DFT results

With PBEsol on rescaled r2SCAN geometries, we obtain for an unsupported (110) film with a thickness of 0.84 nm, made of ruthenium aluminide (RuAl) (Pm-3m, cubic) (4-atomic-layer-thick film) (remark: functionals differ widely on its moments) a density of states at the Fermi level of 0.862 states/(eV atom).
With r2SCAN+rVV10, we obtain for isolated Y atom on a suspended pristine GaS monolayer (in the ground-state configuration) (remark: a lower state that displaces an atom of the sheet isn't counted) a distance from the sheet's mid-plane of 3.53 Å, a Bader charge of Y of 1.75 e, a Hirshfeld moment of Y of 0.17 μB, a net spin moment of 1 μB, a shortest Y-S distance of 2.57 Å and a shortest Y-Ga distance of 2.69 Å.
With one-shot HSE06 on r2SCAN+rVV10 orbitals and geometries, we obtain for an unsupported (100) nanosheet comprising 6 cationic layers of m-HfO<sub>2</sub> (P21/c) (-1.5% in-plane biaxial strain, unpassivated) (remark: not checked against measurements) a surface energy (mean of both faces, relative to the equally strained crystal) of 1.9 J/m2, an energy relative to the bulk monoclinic (P21/c) phase without strain of 538.6 meV per cation and an energy of the equally strained crystal that it was cut from relative to the bulk monoclinic (P21/c) phase without strain of 23.8 meV per cation.
Calculations on an N atom (in C2H6N; bonded to 2 C, and to 2 Ru of the surface) of the adsorbed product of the step SiMe3(NMe2) → SiMe3* + NMe2* on clean Ru(0001) (at a coverage of 0.99/nm²) with RPBE ΔSCF on r2SCAN+rVV10 geometries (remark: not checked against measurements; the product may have lower forms) yield a core-level N 1s binding-energy shift (relative to N bonded to 2 C and Si in gaseous SiMe3(NMe2), after adding the adsorbate-free surface's work function) of -0.37 eV.